DFT results

Tl2MnSiSe4(100) surface (I-42m, No. 121), slab thickness = 4.0 Å
functional: vdW-DF-cx
remark: not the ground state
magnetic moment: 0.62 μB per atom

Nb5Al3(101) surface (I4/mcm, No. 140), slab thickness = 11.3 Å
functional: DFT-PBEsol
DOS within ~0.2 eV of EF: 0.919 states/eV per atom

CaPd4Zn2 (I4/mmm, No. 139)
functional: DFT-r2SCAN
atomic volume: 16.5 Å³ per atom

Cd2HgSe2Te (P3m1, No. 156)
functional: DFT-HSE06
calculated energy gap: 0.43 eV

TaV2W3 (P4/mmm, No. 123)
functional: DFT-r2SCAN
DOS within ~0.2 eV of EF: 0.798 states/eV per atom

TaCo2Ga(110) surface (Fm-3m, No. 225), slab thickness = 8.3 Å
functional: DFT-PBEsol
DOS within ~0.2 eV of EF: 0.849 states/eV per atom
electron spin polarization in an energy window around EF: 3.41 %
largest atomic spin magnetic moment: 0.247 Bohr magnetons

Cr4TiSe8 (P-3m1, No. 164), As-for-Se substitution (As_Se) (4-fold site), 1/16 substitution
functional: PBEsol+DMFT
max. long-lived d moment (PM state): 3.207 Bohr magnetons
highest instantaneous on-site magnetic moment of the d electrons: 3.464 Bohr magnetons

Ca2RhIn3 (P6_3/mmc, No. 194)
functional: PET-OMat-S (machine-learned potential)
elastic constant C44: 37.03 GPa
Poisson's ratio (Voigt–Reuss–Hill average): 0.276
longitudinal sound velocity vl (polycrystalline): 3.894 km/s
transverse wave speed cT in a polycrystalline solid: 2.166 km/s
Debye characteristic temperature from elastic data: 249.5 K

Ba3Ti2MnO9 (P-3m1, No. 164)
functional: DFT-r2SCAN
magnetic moment: 0.20 μB per atom

CaO (calcia) (P6_3/mmc, No. 194), (10-10) facet, slab thickness = 10.3 Å
functional: DFT-HSE06
specific surface energy: 0.78 J/m^2
expt.: CaO (Fm-3m): mean surface energy = 1.31 J/m² (heat of solution)

NaCuZr2F11 (P-1), neutral F vacancy (site 1 of 6), 30-atom cell, from the pure elements
functional: DFT-PBEsol
ΔEf: 3.24 eV

MgSc3Ir2 (P4/mmm, No. 123)
functional: DFT-PBEsol
E_form: -0.70 eV per atom

Ni5Si3 (P6_3/mcm, No. 193), Fe-for-Ni substitution (Fe_Ni) (8-fold site), 1/20 substitution
functional: DFT-r2SCAN
a: 6.621 angstrom
lattice parameter c: 4.676 angstrom
average of the 8 shortest interatomic distances from the doping site: 2.340 angstrom
atomic volume change ΔΩ/Ω0: -0.153 %

AuIn2 (Fm-3m, No. 225), Gd-for-In substitution (Gd_In), 1/16 substitution
functional: PBEsol+U+SOC
total magnetic moment per cell: 7.334 Bohr magnetons
largest atomic spin magnetic moment: 6.917 Bohr magnetons
maximum on-site orbital magnetic moment (absolute value): 0.002 Bohr magnetons

ordered LaAs0.5Sb0.5 (P4/mmm, No. 123)
functional: DFT-PBEsol
DOS within ~0.2 eV of EF: 0.119 states/eV per atom
Hill shear modulus: 35.92 GPa
isotropic Young's modulus in the Voigt–Reuss–Hill (VRH) scheme: 90.55 GPa
elastic constant C11: 108.7 GPa
elastic constant C12: 62.74 GPa
elastic constant C13: 17.52 GPa

Y2SiS(100) surface (I4_1/amd, No. 141), slab thickness = 11.2 Å
functional: MS-PBEl
remark: doubtful: it includes the strain energy of another functional's geometry
specific surface energy: 0.68 J/m^2

Mn6Fe3CoNi2 (Cm, No. 8)
functional: MEAM (force field)
incompressibility: 160 GPa

Sc2SiSe (R-3m)
functional: PET-OMat-S (machine-learned potential)
atomic volume: 20.7 Å³ per atom

TiV2Mo, (110)-oriented slab, with a thickness of about 9 Å
functional: HISS
calculated energy gap: 0.00 eV

Zr3RhCu2Al3 (P-62m, No. 189)
functional: DFT-PBEsol
E_form: -0.60 eV per atom

GdMnGe2O7 (Cmme)
functional: DFT-PBEsol
calculated widest DOS gap near the Fermi level EF: 1.355 eV
calculated ε(lowest unoccupied) − ε(highest occupied): 1.355 eV

Pd6BBi2 (Fm-3m), Sn substituting for Bi, 1 in 8
functional: optB88-vdW
DOS within ~0.4 eV of EF: 0.573 states/eV per atom

TiPt5P (P4/mmm, No. 123), Zr-for-Ti substitution (Zr_Ti), 1/4 substitution
functional: DFT-r2SCAN
DOS within ~0.4 eV of EF: 0.536 states/eV per atom

Sc7Co2S2(010) surface (Imm2, No. 44), slab thickness = 13.5 Å
functional: DFT-HSE06
remark: doubtful: it includes the strain energy of another functional's geometry
specific surface energy: 1.90 J/m^2